crystal	space group	functional	result
CuLaNiP2	I-4m2, no. 119	r²SCAN	avg. Bader vol. (La) 20.8 Å^3; avg. Bader vol. (Ni) 12.1 Å^3; avg. Bader vol. (Cu) 11.6 Å^3; avg. Bader vol. (P) 19.0 Å^3
MgAg6Zn12	R-3m	r²SCAN	avg. Bader vol. (Mg) 5.7 Å^3; avg. Bader vol. (Ag) 19.2 Å^3; avg. Bader vol. (Zn) 14.7 Å^3
Cu3LaSi	I4mm, no. 107	r²SCAN	avg. Bader vol. (La) 21.0 Å^3; avg. Bader vol. (Cu) 15.5 Å^3; avg. Bader vol. (Si) 17.9 Å^3
KSnVSe4	Pm	r²SCAN+rVV10	avg. Bader vol. (K) 22.1 Å^3; avg. Bader vol. (Sn) 16.6 Å^3; avg. Bader vol. (V) 10.8 Å^3; avg. Bader vol. (Se) 33.8 Å^3
Ag2CuMg	I-4m2, no. 119	r²SCAN	avg. Bader vol. (Mg) 5.8 Å^3; avg. Bader vol. (Cu) 16.4 Å^3; avg. Bader vol. (Ag) 20.8 Å^3
GeRhSc2	P21/m, no. 11	r²SCAN	avg. Bader vol. (Sc) 11.3 Å^3; avg. Bader vol. (Rh) 25.5 Å^3; avg. Bader vol. (Ge) 24.8 Å^3
MgPuBr6	P-31m	r²SCAN+rVV10	avg. Bader vol. (Mg) 5.9 Å^3; avg. Bader vol. (Pu) 19.3 Å^3; avg. Bader vol. (Br) 38.9 Å^3
Au3Cu12Ni	P4/mmm, no. 123	r²SCAN	avg. Bader vol. (Ni) 11.6 Å^3; avg. Bader vol. (Cu) 11.3 Å^3; avg. Bader vol. (Au) 17.9 Å^3
TlRhBr6	C2/m	r²SCAN+rVV10	avg. Bader vol. (Tl) 21.2 Å^3; avg. Bader vol. (Rh) 14.4 Å^3; avg. Bader vol. (Br) 35.0 Å^3
AlCsCuF6	Imma, no. 74	r²SCAN+U	avg. Bader vol. (Cs) 35.3 Å^3; avg. Bader vol. (Cu) 8.7 Å^3; avg. Bader vol. (Al) 3.0 Å^3; avg. Bader vol. (F) 13.7 Å^3
ScPt5	C2/m	r²SCAN	avg. Bader vol. (Sc) 9.0 Å^3; avg. Bader vol. (Pt) 17.0 Å^3
La4S7	I-42m, no. 121	r²SCAN	avg. Bader vol. (La) 20.6 Å^3; avg. Bader vol. (S) 26.8 Å^3
CdKO4P	Cmcm, no. 63	r²SCAN	avg. Bader vol. (K) 16.4 Å^3; avg. Bader vol. (Cd) 15.6 Å^3; avg. Bader vol. (P) 2.8 Å^3; avg. Bader vol. (O) 14.7 Å^3
Ag2PdPt	R3m, no. 160	r²SCAN	avg. Bader vol. (Pd) 16.1 Å^3; avg. Bader vol. (Pt) 17.6 Å^3; avg. Bader vol. (Ag) 15.1 Å^3
Cs2NaLuAs2	Ibam	r²SCAN+rVV10	avg. Bader vol. (Cs) 40.7 Å^3; avg. Bader vol. (Na) 10.4 Å^3; avg. Bader vol. (Lu) 17.6 Å^3; avg. Bader vol. (As) 47.4 Å^3
BaGeSe3	Cmce, no. 64	r²SCAN+rVV10	avg. Bader vol. (Ba) 27.9 Å^3; avg. Bader vol. (Ge) 15.7 Å^3; avg. Bader vol. (Se) 33.6 Å^3